Simulation summary

We ran r²SCAN ΔSCF on HSE06 geometries on an N atom (bonded to 2 H at 1.03 to 1.04 Å and 2 Si at 1.82 to 1.83 Å; bonded to the added H; 3.0 Å into the amorphous Si3N4 from the interface) at interstitial H (charge +1; 3.3 Å into the amorphous Si3N4 from the interface) in a stack of Si(111)–Si3N4 interface (remark: atoms' shifts narrowly missed their lab check; one small model of the interface) and found that its N 1s chemical shift relative to the same atom in the absence of the defect is 3.11 eV.
We ran r²SCAN ΔSCF on r²SCAN+rVV10 geometries on an N atom (bonded to 2 C and Hf, and to Mo of the surface; one of 2 alike) of intact adsorbed Hf(NEtMe)4 on p(2×1)-O/Mo(110) (0.5 ML, threefold hollow) (0.55 nm⁻² coverage) (remark: not checked against measurements; at best metastable, as a reacted form is lower) and found that its core-level N 1s binding-energy shift (relative to N bonded to 2 C and Hf in gaseous Hf(NEtMe)4, after adding the adsorbate-free surface's work function) is -0.01 eV, its initial-state part of the N 1s shift (relative to N bonded to 2 C and Hf in gaseous Hf(NEtMe)4, after adding the adsorbate-free surface's work function) is 2.27 eV and its final-state (screening) part of the N 1s shift (relative to N bonded to 2 C and Hf in gaseous Hf(NEtMe)4, after adding the adsorbate-free surface's work function) is -2.28 eV.